Calculated properties

Sn_Zn near the a-Al2O3/a-InGaZn4O7 interface, 0.3 Å from interface 2 in a-Al2O3, coordinated by 3 O by HSE06 (remark: one site in one model; this method missed its lab check) → defect level (+2/0) above EV of a-InGaZn4O7 1.89 eV, thermodynamic transition level (+2/0), energy below the conduction band minimum of amorphous InGaZn4O7 0.58 eV, defect level (+2/0) above EV of a-Al2O3 1.98 eV, thermodynamic transition level (+2/0), energy below the conduction band minimum of amorphous Al2O3 3.46 eV
Zn_Hf near the a-HfO2/a-InGaZn4O7 interface, 1.0 Å from interface 2 in a-HfO2, coordinated by 7 O by HISS (remark: one site in one model; a metastable level in HSE06; includes a wider rearrangement of the stack; involves a charge at which the stack's own anions bond to each other; not converged with the cell's size; the same calculation in HSE06 missed its lab check) → defect level (+2/+1) above EV of a-InGaZn4O7 2.27 eV